Simulation summary

When ErSF(100) (space group P4/nmm, #129) (5.6 Å film) is calculated with DFT (PBEsol) (remark: not the ground state), the DOS within ~0.2 eV of E_F is 1.493 states/eV per atom, the spin polarization ratio near the Fermi energy is -89.11 % and the largest atomic spin magnetic moment is 2.763 μB.